CsCl-type CsI (Pm-3m) | vdW-DF3-opt2 | speed of sound for longitudinal waves: 2.37 km s⁻¹ | transverse sound velocity: 1.39 km s⁻¹ | θD: 128 K [expt.: longitudinal speed of sound = 2.225 km/s (CsCl type, 286 K, Hill average of single-crystal elastic constants, ultrasonic pulse), transverse speed of sound = 1.276 km/s (CsCl type, 286 K, Hill average of single-crystal elastic constants, ultrasonic pulse), Debye temperature = 102 K]
cadmium silicon phosphide (I-42d, tetragonal) | revPBE | speed of sound for longitudinal waves: 5.66 km s⁻¹ | transverse sound velocity: 3.18 km s⁻¹ | θD: 373 K [expt.: Debye temperature = 282 K (chalcopyrite)]
A15 Cr3Ir | GGA-PBE | speed of sound for longitudinal waves: 5.63 km s⁻¹ | transverse sound velocity: 3.06 km s⁻¹ | θD: 433 K [expt.: Debye temperature = 449 K (A15)]
spinel manganese thiochromite (Fd-3m, cubic) | r2SCAN+rVV10 | speed of sound for longitudinal waves: 6.11 km s⁻¹ | transverse sound velocity: 3.12 km s⁻¹ | θD: 394 K